DFT results

V_O in a monoclinic-HfO2(010) stack between TiN(001) electrodes (mixed Hf/Ti site (4 Hf, 1 Ti), 2.2 Å from the electrode's outermost plane at interface 2, 9.4×10¹³ cm⁻²) was studied in LAK (remark: one site in one model; only its sign was checked against measurements), where its electron barrier shift (positive for an increase in effective work function) equals 0.05 eV.